Calculated properties

MgWO4 [P2/c], electrons
functional: HSE06+SOC
Seebeck coefficient at 900 K (doping 1e+18 per cm³): -782 μV/K
Seebeck coefficient at 900 K (doping 1e+19 per cm³): -583 μV/K
Seebeck coefficient at 900 K (doping 1e+20 per cm³): -386 μV/K
Seebeck coefficient at 900 K (doping 1e+21 per cm³): -192 μV/K

In$_{2}$SnTe$_{4}$ [I$\bar{4}$], mobile electrons
functional: HSE06+SOC
Seebeck coefficient at 900 K (doping 1e+18 per cm³): -184 μV/K
Seebeck coefficient at 900 K (doping 1e+19 per cm³): -308 μV/K
Seebeck coefficient at 900 K (doping 1e+20 per cm³): -167 μV/K
Seebeck coefficient at 900 K (doping 1e+21 per cm³): -108 μV/K

RbCu$_{2}$TaTe$_{4}$ [Ama2], mobile electrons
functional: HSE06+SOC
Seebeck coefficient at 900 K (doping 1e+18 per cm³): -755 μV/K
Seebeck coefficient at 900 K (doping 1e+19 per cm³): -557 μV/K
Seebeck coefficient at 900 K (doping 1e+20 per cm³): -359 μV/K
Seebeck coefficient at 900 K (doping 1e+21 per cm³): -163 μV/K

BaHgS$_{2}$ [Pmc2$_{1}$], mobile electrons
functional: HSE06+SOC
Seebeck coefficient at 900 K (doping 1e+18 per cm³): -519 μV/K
Seebeck coefficient at 900 K (doping 1e+19 per cm³): -323 μV/K
Seebeck coefficient at 900 K (doping 1e+20 per cm³): -145 μV/K

RhSnSbO$_{6}$ [P4$_{2}$nm], hole transport
functional: HSE06+SOC
remark: The holes are so heavy that they may hop rather than move in bands, which the calculation assumes
Seebeck coefficient at 900 K (doping 1e+18 per cm³): 858 μV/K
Seebeck coefficient at 900 K (doping 1e+19 per cm³): 660 μV/K
Seebeck coefficient at 900 K (doping 1e+20 per cm³): 462 μV/K
Seebeck coefficient at 900 K (doping 1e+21 per cm³): 262 μV/K

ZnAl$_{2}$GeN$_{4}$ [I$\bar{4}$2m], hole transport
functional: HSE06+SOC
Seebeck coefficient at 900 K (doping 1e+18 per cm³): 838 μV/K
Seebeck coefficient at 900 K (doping 1e+19 per cm³): 640 μV/K
Seebeck coefficient at 900 K (doping 1e+20 per cm³): 442 μV/K
Seebeck coefficient at 900 K (doping 1e+21 per cm³): 252 μV/K

rock-salt RbBr [Fm-3m], electrons
functional: HSE06+SOC
Seebeck coefficient at 900 K (doping 1e+18 per cm³): -511 μV/K
Seebeck coefficient at 900 K (doping 1e+19 per cm³): -315 μV/K
Seebeck coefficient at 900 K (doping 1e+20 per cm³): -138 μV/K

TlErS$_{2}$ [R$\bar{3}$m], hole transport
functional: HSE
Seebeck coefficient at 900 K (doping 1e+18 per cm³): 517 μV/K
Seebeck coefficient at 900 K (doping 1e+19 per cm³): 321 μV/K
Seebeck coefficient at 900 K (doping 1e+20 per cm³): 145 μV/K

Sc$_{2}$S$_{3}$ [C2/c], mobile electrons
functional: HSE06+SOC
Seebeck coefficient at 900 K (doping 1e+18 per cm³): -657 μV/K
Seebeck coefficient at 900 K (doping 1e+19 per cm³): -459 μV/K
Seebeck coefficient at 900 K (doping 1e+20 per cm³): -271 μV/K
Seebeck coefficient at 900 K (doping 1e+21 per cm³): -108 μV/K

SnH$_{5}$C$_{2}$PO$_{3}$ [Cc], hole transport
functional: HSE06+SOC
Seebeck coefficient at 900 K (doping 1e+18 per cm³): 819 μV/K
Seebeck coefficient at 900 K (doping 1e+19 per cm³): 620 μV/K
Seebeck coefficient at 900 K (doping 1e+20 per cm³): 422 μV/K
Seebeck coefficient at 900 K (doping 1e+21 per cm³): 221 μV/K

ScInTe3 [Cmc21], electrons
functional: r2SCAN+SOC
remark: The undoped crystal's own electrons and holes change the coefficient by 10 μV/K or more up to 10¹⁸ per cm³ at 600 K and up to 10¹⁹ at 900 K, and the second set's often at heavier doping and lower temperature too. Those values hang on the gap, and on giving electrons and holes the same relaxation time. r2SCAN usually makes a gap too narrow. HSE06 gives these bands a gap of 0.86 eV
Seebeck coefficient at 900 K (doping 1e+18 per cm³): -42 μV/K
Seebeck coefficient at 900 K (doping 1e+19 per cm³): -300 μV/K
Seebeck coefficient at 900 K (doping 1e+20 per cm³): -269 μV/K
Seebeck coefficient at 900 K (doping 1e+21 per cm³): -94 μV/K

TaRuP [Pnma], mobile electrons
functional: HSE06+SOC
Seebeck coefficient at 900 K (doping 1e+18 per cm³): -5 μV/K
Seebeck coefficient at 900 K (doping 1e+19 per cm³): -5 μV/K
Seebeck coefficient at 900 K (doping 1e+20 per cm³): -6 μV/K
Seebeck coefficient at 900 K (doping 1e+21 per cm³): -9 μV/K

Ruddlesden-Popper SrSm$_{2}$Al$_{2}$O$_{7}$, hole transport
functional: HSE
Seebeck coefficient at 900 K (doping 1e+18 per cm³): 810 μV/K
Seebeck coefficient at 900 K (doping 1e+19 per cm³): 612 μV/K
Seebeck coefficient at 900 K (doping 1e+20 per cm³): 415 μV/K
Seebeck coefficient at 900 K (doping 1e+21 per cm³): 232 μV/K

Cs2Al2Si3O10 [Fdd2], holes
functional: HSE06+SOC
Seebeck coefficient at 900 K (doping 1e+18 per cm³): 788 μV/K
Seebeck coefficient at 900 K (doping 1e+19 per cm³): 590 μV/K
Seebeck coefficient at 900 K (doping 1e+20 per cm³): 391 μV/K
Seebeck coefficient at 900 K (doping 1e+21 per cm³): 194 μV/K

CuP4N7 [Pmn21], electrons
functional: HSE06+SOC
Seebeck coefficient at 900 K (doping 1e+18 per cm³): -789 μV/K
Seebeck coefficient at 900 K (doping 1e+19 per cm³): -590 μV/K
Seebeck coefficient at 900 K (doping 1e+20 per cm³): -392 μV/K
Seebeck coefficient at 900 K (doping 1e+21 per cm³): -193 μV/K

SnSO$_{4}$ [P$\bar{1}$], hole transport
functional: HSE06+SOC
Seebeck coefficient at 900 K (doping 1e+18 per cm³): 648 μV/K
Seebeck coefficient at 900 K (doping 1e+19 per cm³): 450 μV/K
Seebeck coefficient at 900 K (doping 1e+20 per cm³): 256 μV/K
Seebeck coefficient at 900 K (doping 1e+21 per cm³): 94 μV/K